Simulation summary

Pd6TlAl (P4/mmm) was studied in r2SCAN meta-GGA, where its ΔEf equals -0.43 eV/atom.
Within HSE06+D3, CuHgSeBr (Pmma) is found to have a calculated bandgap of 1.99 eV.
SrLaO2F (P3m1) was studied in HSE06 hybrid DFT, where its average volume per atom equals 17.0 Å^3/atom.
BaCdAsF (P4/nmm) was studied in r2SCAN meta-GGA, where its mass density equals 6.08 g/cm³, its E_compound − E_competing phases equals -20 meV atom⁻¹ and its cohesive energy (E_coh) equals 3.81 eV/atom.
tetragonal perovskite strontium tin oxide was studied in DD-r2SCANH with spin-orbit coupling, where its smallest vertical gap relative to the band gap Eg, both from DD-r2SCANH equals 0.03 eV.
Within r2SCAN+rVV10, Cs2PbSn (C2/c) is found to have a ΔEf of -0.41 eV/atom.
Within r2SCAN meta-GGA, dicopper telluride (Cu2Te) (P-3m1) is found to have a ΔEf of -0.05 eV/atom. When Cu2Te (hexagonal, P6/mmm) is measured, the formation enthalpy is -41.8 kJ/mol (298 K).
AgCoPdCl6 (Cm) was studied in r2SCAN+U (remark: the magnetic order is undecided), where its net magnetic moment μ equals 0.44 μB per atom.
Within r2SCAN+U+rVV10, Li2MnF4 (C2/c) is found to have a ΔEf of -3.04 eV/atom.
ThFeB4 (P4/mmm) was studied in r2SCAN meta-GGA, where its mass density equals 8.64 g/cm³, its E_compound − E_competing phases equals 29 meV atom⁻¹, its cohesive energy (E_coh) equals 6.41 eV/atom and its total DOS at the Fermi energy equals 0.24 per eV per atom.
U5SiSb3 (P63/mcm) was studied in DFT (PBE), where its largest atom-resolved magnetic moment equals 2.32 Bohr magnetons, its net magnetization equals 0.68 T, its magnitude of the spin polarisation of the Fermi-level density of states equals 74 % and its energy change from FM to the most stable non-FM ordering equals 10 meV per magnetic atom.
Within r2SCAN+U, FeSbO2F4 (Cc) is found to have a ΔEf of -2.17 eV/atom.
Within r2SCAN meta-GGA, PbRu2O6 (P-31m) is found to have an average volume per atom of 13.5 Å^3/atom.
Tl2AuNbO4 (C2/m) was studied in r2SCAN+rVV10, where its ΔEf equals -1.48 eV/atom.
Within r2SCAN+rVV10, PtAu2Cl4 (C2/m) is found to have a ΔEf of -0.41 eV/atom.
RbNdS2 (R-3m) was studied in r2SCAN+rVV10 (remark: 4f moments left out), where its net magnetic moment μ equals 0.00 μB per atom.